Simulation summary

We ran DFT (r2SCAN) on BaSrS2 (R-3m, no. 166) and found that its electron effective mass is 0.45 m_e.

We ran DFT (r2SCAN) on PdZr2S4 (Pm, no. 6) and found that its electron effective mass is 0.53 m_e.

When anticotunnite Cs2Se is calculated with DFT (r2SCAN), the electron effective mass is 0.32 m_e.

We ran DFT (r2SCAN) on vacancy-ordered double perovskite Cs2PdBr6 and found that its electron effective mass is 0.57 m_e.